Calculated properties

Within LDA (VWN), NbSiC2 (space group R3m, rhombohedral) is found to have a density of states within about 0.2 eV of the Fermi level of 0.468 states/eV per atom and a mean Fermi velocity of 3.366 10⁵ m/s.